Calculated properties

| Crystal | System | Theory | Remark | Result |
|---|---|---|---|---|
| clean Ru(0001) surface | reaction [C8H20NSi]* + Hf(NMe2)4 → NMe2* + [C8H20NSi]Hf(NMe2)3* (Hf(NMe2)4 = tetrakis(dimethylamido)hafnium) at a full inhibitor layer of butyl(dimethylamino)dimethylsilane (bound by SiMe2(nBu)(NMe2) → SiC8H20N* + ½ H2; 1.9 per nm²), less one molecule per cell,, cell footprint 1.57 nm², gas pressure set to 10 Pa | transition-state theory on rev-vdW-DF2//r2SCAN+rVV10 | not checked against measurements; from a constrained structure, not a true saddle; with estimated vibrations | log10 of the rate constant of the reaction from the adsorbed state in s⁻¹ (250 °C) -11.0 |
| clean Cu(111) surface | H2 adsorbed on a full inhibitor layer of butanoic acid (bound by nPrCOOH → C4H7O2* + ½ H2; 6.1 per nm²), 1.48 nm² supercell | r2SCAN+rVV10 | - | shortest distance from the molecule's H to the surface's Cu 1.90 Å; elongation of the molecule's most stretched H-H bond on adsorption 4 %; net Bader charge of the adsorbed molecule 0.04 e |
| amorphous SiO2 with 4.1 OH per nm² | reaction C4H7O2* + H2O → nPrCOOH + OH* at a full inhibitor layer of butanoic acid (bound by nPrCOOH + OH* → C4H7O2* + H2O; 3.4 per nm²), 1.45 nm² cell, gas at 10 Pa | transition-state theory on optB88-vdW//r2SCAN+rVV10 | r2SCAN+rVV10 missed its lab check on layers' densities and losses; a higher saddle may lie on the way; one patch of a glass that a learned potential made; the loss may only thin the layer; the slab has a lower form | log10 of the net rate per site in s⁻¹, ignoring competing reactions (150 °C) -4.9; log10 of the net rate per site in s⁻¹, ignoring competing reactions (250 °C) -3.9; log10 of the net rate per site in s⁻¹, ignoring competing reactions (350 °C) -3.2; log10 of the net rate per site in s⁻¹, ignoring competing reactions (450 °C) -2.6 |
| clean W(110) surface | reaction C2H6Si* → CH3* + CH3Si* at a full inhibitor layer of dichlorodimethylsilane (bound by SiMe2Cl2 → SiC2H6* + 2 Cl*; 2.0 per nm²), 1.48 nm² supercell | rev-vdW-DF2//r2SCAN+rVV10 | r2SCAN+rVV10 missed its lab check on layers' densities and losses; other bonds change too; the products may lie far above their lowest places | reaction energy (to the adsorbed products) -0.08 eV |